When C7H9N2O4P in P-1 is calculated with r2SCAN+rVV10, the closest H–O contact distance is 0.99 Å, the closest H–N contact distance is 1.04 Å, the closest C–H contact distance is 1.08 Å, the closest C–N contact distance is 1.15 Å, the C–C nearest-neighbor distance is 1.38 Å and the closest P–O contact distance is 1.51 Å.
We ran DFT-r2SCAN on the Y-Pt-In compound Y2Pt2In in P4/mbm and found that its Y 4d partial density of states at the Fermi level per eV per Y atom is 0.66, its Pt 5d partial density of states at the Fermi level per eV per Pt atom is 0.18, its In 5s partial density of states at the Fermi level per eV per In atom is 0.044 and its In 5p partial density of states at the Fermi level per eV per In atom is 0.70.
When cesium rubidium zinc fluoride (CsRb3Zn2F9) in P-3m1 is calculated with DFT-r2SCAN, the Zn atomic magnetic moment μ(Zn) is 0.15 Bohr magnetons.
We ran r2SCAN+U+rVV10 on gamma-FeO(OH) in Cmc21 and found that its site-averaged Fe spin moment (incl. induced contributions) is 5 Bohr magnetons.
We ran DFT-HSE06 on niobium nickel antimonide (Nb3Ni5Sb5) in C2 and found that its calculated direct gap E_g^dir is 1.03 eV, its calculated band gap with SOC is 0.70 eV and its calculated smallest direct gap including spin–orbit coupling (SOC) is 1.00 eV.
When Mg2Ga2Se3S2 in P-3m1 is calculated with r2SCAN+rVV10, the electron effective mass m* is 0.18 m₀.
When KV2IO8 in C2/m is calculated with DFT-HSE06, the calculated energy band gap is 2.51 eV.
When gittinsite (CaZrSi2O7) is calculated with DFT-r2SCAN, the electron effective mass m_n* (density of states) is 3.7 m₀, the effective density of states for electrons at room temperature is 1.8e+20 cm⁻³, the energy difference between the first and second conduction bands is 0.18 eV, the effective mass of holes is 3.9 m₀, the density of states effective mass of holes is 5.0 m₀ and the N_v at room temperature is 2.8e+20 cm⁻³.
We ran DFT-r2SCAN on copper palladium aluminum selenide (Cu2PdAlSe4) in I-42m and found that its mean Bader charge on copper atoms is 0.48 e, its mean Bader charge on palladium atoms is 0.19 e, its mean Bader charge on aluminum atoms is 2.18 e and its mean Bader charge on selenium atoms is -0.83 e.
We ran DFT-r2SCAN on the Li-Sr-Mg-Sn compound LiSrMgSn2 in I-4m2 and found that its spectral reflectance R(λ) at 450 nm is 41 %, its spectral reflectance R(λ) at 550 nm is 52 %, its spectral reflectance R(λ) at 633 nm is 48 % and its spectral reflectance R(λ) at 650 nm is 47 %.
When the 119Sn Mössbauer spectrum of Ca-Sn-Bi compound Ca3SnBi4 in Pmn2_1 is calculated with r2SCAN+rVV10, the δ(Sn) relative to CaSnO3 or SnO2 is 2.45 mm/s, the nuclear quadrupole splitting of Sn is 0.89 mm/s, the EFG tensor eigenvalue V_zz for Sn is -10.3 ×10²¹ V/m² and the quadrupole asymmetry parameter for tin is 0.47.
When copper protactinium selenide (CuPaSe3) in Cmcm is calculated with DFT-r2SCAN, the V/N is 23.2 A^3/atom.